h-BN, pair made of boron on the nitrogen site and a beryllium atom occupying a boron lattice site (B_N–Be_B), at the measured lattice, charge 0, spin 1/2, about Cs symmetry, nucleus: B with 2 B at 1.59 Å, part of the defect and with the most spin by PBEsol on HSE06 geometries → a_iso(¹¹B) 70.2 MHz, dipolar hyperfine coupling T of ¹¹B (A∥ = a_iso + 2T) 30.5 MHz, ¹¹B quadrupolar coupling constant C_Q -5.94 MHz, site spin magnetisation (Voronoi-cell integration) 0.500 electrons